When a (11-20)-oriented rhombohedral In5P3AsSb surface (R3m) (8.7 Å film) is calculated with PBE, the electron affinity χ is 4.0 eV.